Calculations on Ag replacing Mg (site 2 of 2) in Mg2Zn3SSe4 in R3m (sublattice concentration 1/8) with r²SCAN+rVV10 (remark: doubtful: the moment doesn't fit the electron count, so bands are partly filled on this k-mesh) yield a total spin magnetic moment of the cell of 0.771 μB and a maximum spin magnetic moment on a single atom of 0.145 μB.

Calculations on In8BiAs9 in R3m (pair in the far arrangement) with PBEsol (remark: doubtful) yield a total spin magnetic moment of the cell of 0.146 μB, a maximum spin magnetic moment on a single atom of 0.011 μB and an E_int of the pair (< 0 for attraction) of -0.020 eV.

Calculations on Cd replacing Mn in Zr2TiMnS6 in R3 (sublattice concentration 1/4) with HSEsol (remark: doubtful) yield a total spin magnetic moment of the cell of 9.008 μB and a maximum spin magnetic moment on a single atom of 4.295 μB.

With PBEsol, we obtain for Sn replacing Zn (site 4 of 7) in ordered Mg0.125Zn0.875O in R3m (sublattice concentration 1/21) (remark: doubtful) a total spin magnetic moment of the cell of 0.123 μB and a maximum spin magnetic moment on a single atom of 0.022 μB.